Calculated properties

Task: estimate the HSE06 ΔSCF on r²SCAN+rVV10 geometries result for a C atom (in C12H21O5Ti; bonded to 3 C and Ti; C-C 1.38 to 1.52 Å, C-Ti 2.65 Å; one of 2 alike) of the adsorbed product of the step O-Ti(C5Me5)(OMe)2* + O3 → O-Ti(OMe)2(C5Me5O3)* (earlier: Ti(C5Me5)(OMe)3 binds at O-H and loses OMe as MeOH) on α-cristobalite SiO2(101) slab with single (Q3) silanols at a coverage of 4.9 nm⁻² (surface coverage 0.61 nm⁻²) (remark: its lab check passed, but had no case like this; the product may have lower forms).
Answer: binding energy Eb of the carbon 1s level with respect to the vacuum level of the surface without adsorbates (calibrated to one measured line) 290.12 eV